| Crystal | Symmetry | System | Functional | Length of the most stretched Nb–Si bond at 12.5% tensile strain [Å] | Length of the most stretched Nb–Si bond at 15% tensile strain [Å] | Length of the most stretched Nb–Si bond at 17.5% tensile strain [Å] | Length of the most stretched Nb–Si bond at 20% tensile strain [Å] |
|---|---|---|---|---|---|---|---|
| NbSi2 | P6222 | C40 structure, in tension along [10-10], other stresses relaxed | DFT (r2SCAN) | 3.269 | 3.385 | 3.507 | 3.686 |